Simulation summary

## a-SiO<sub>2</sub> (4.1 OH/nm²), reaction [C4H9O3P]H* + MoO2Cl2 → [C4H9O3P]MoO2Cl* + HCl at a full inhibitor layer of butylphosphonic acid (bound by BuPO3H2 + OH* → PC4H10O3* + H2O; 3.4 per nm²), less one molecule per cell,, 1.45 nm² cell, gas at 10 Pa
transition-state theory on optB88-vdW//r²SCAN+rVV10 results
remark: not checked against measurements; a chelated product may be lower; one patch of a glass that a learned potential made; the slab has a lower form; with estimated vibrations
log10 of the site-normalized net reaction rate in s⁻¹ at 250 °C, with competing channels neglected: 4.1
log10 of the site-normalized net reaction rate in s⁻¹ at 400 °C, with competing channels neglected: 3.8
log10 of the site-normalized net reaction rate in s⁻¹ at 550 °C, with competing channels neglected: 3.5

## amorphous Si<sub>3</sub>N<sub>4</sub> with surface densities of 4.3 NH<sub>2</sub> and 4.3 NH per nm², reaction N-H* + Si(nPr)Cl3 → N-Si(nPr)Cl2* + HCl (Si(nPr)Cl3 = trichloro(propyl)silane), 1.16 nm² cell, gas at 10 Pa
transition-state theory on HSE06-D3(BJ)//r²SCAN+rVV10 results
remark: r2SCAN+rVV10 missed its lab check on sticking probabilities; its edge-sharing tetrahedra may be unusually reactive; one patch of a glass that a learned potential made; the slab has a lower form
log10 of the site-normalized net reaction rate in s⁻¹ at 150 °C, with competing channels neglected: 0.0
log10 of the site-normalized net reaction rate in s⁻¹ at 250 °C, with competing channels neglected: -0.6
log10 of the site-normalized net reaction rate in s⁻¹ at 350 °C, with competing channels neglected: -0.9
log10 of the site-normalized net reaction rate in s⁻¹ at 450 °C, with competing channels neglected: -1.2

## amorphous Al2O3 with 7.2 OH per nm², reaction O-H* + Mo(PhEt)2 → O-Mo(PhEt)(PhEt·H)* (Mo(PhEt)2 = bis(ethylbenzene)molybdenum) at a full inhibitor layer of acetylacetone (enol) (bound by Hacac + OH* → C5H7O2* + H2O; 3.6 per nm²), less one molecule per cell,, 1.11 nm² cell, gas at 10 Pa
transition-state theory on rev-vdW-DF2//r²SCAN+rVV10 results
remark: not checked against measurements; a lower path may exist; an unconfirmed saddle; crowded by its periodic images; one patch of a glass that a learned potential made; the product can fall back, so it assumes a further step that takes 1 s; the slab has a lower form; with estimated vibrations
log10 of the site-normalized net reaction rate in s⁻¹ at 150 °C, with competing channels neglected: -36.7
log10 of the site-normalized net reaction rate in s⁻¹ at 250 °C, with competing channels neglected: -32.8
log10 of the site-normalized net reaction rate in s⁻¹ at 350 °C, with competing channels neglected: -30.1

## clean W(110) surface, reaction Hf(NEtMe)4 → C12H31HfN4* + H* (by C-H scission; Hf(NEtMe)4 = tetrakis(ethylmethylamido)hafnium) at a full inhibitor layer of trimethoxy(propyl)silane (bound by Si(nPr)(OMe)3 → SiC5H13O2* + CH2O* + ½ H2; 2.0 per nm²), less one molecule per cell,, 1.48 nm² cell, gas at 10 Pa
transition-state theory on r²SCAN+rVV10 results
remark: not checked against measurements; an unconfirmed saddle; assumes that the H is carried off; the reference layer relaxed to a lower form; with estimated vibrations
log10 of the site-normalized net reaction rate in s⁻¹ at 150 °C, with competing channels neglected: 3.6
log10 of the site-normalized net reaction rate in s⁻¹ at 250 °C, with competing channels neglected: 1.7
log10 of the site-normalized net reaction rate in s⁻¹ at 350 °C, with competing channels neglected: 0.3

## clean Ru(0001) surface, reaction HfCl4 → HfCl3* + Cl* at a full inhibitor layer of hexafluoroacetylacetone (enol) (bound by Hhfac → C5HO2F6* + ½ H2; 2.5 per nm²), 1.57 nm² cell, gas at 10 Pa
transition-state theory on rev-vdW-DF2//r²SCAN+rVV10 results
remark: not checked against measurements; from a constrained structure, not a true saddle; the inhibitors move aside, over an unknown barrier; the product can fall back, so it assumes a further step that takes 1 s; the top may be a constrained point on the way into the layer; with estimated vibrations
log10 of the site-normalized net reaction rate in s⁻¹ at 150 °C, with competing channels neglected: -10.7
log10 of the site-normalized net reaction rate in s⁻¹ at 250 °C, with competing channels neglected: -11.2
log10 of the site-normalized net reaction rate in s⁻¹ at 350 °C, with competing channels neglected: -11.5

## a-HfO<sub>2</sub> (6.7 OH/nm²), reaction WF6 → WF5* + F*, 1.19 nm² cell, gas at 10 Pa
transition-state theory on HSE06-D3(BJ)//r²SCAN+rVV10 results
remark: r2SCAN+rVV10 missed its lab check on sticking probabilities; a higher saddle may lie on the way; includes a rearrangement of the surface; one patch of a glass that a learned potential made; other bonds change too; the product can fall back, so it assumes a further step that takes 1 s
log10 of the site-normalized net reaction rate in s⁻¹ at 150 °C, with competing channels neglected: -1.8
log10 of the site-normalized net reaction rate in s⁻¹ at 250 °C, with competing channels neglected: -1.4
log10 of the site-normalized net reaction rate in s⁻¹ at 350 °C, with competing channels neglected: -1.1
log10 of the site-normalized net reaction rate in s⁻¹ at 450 °C, with competing channels neglected: -0.8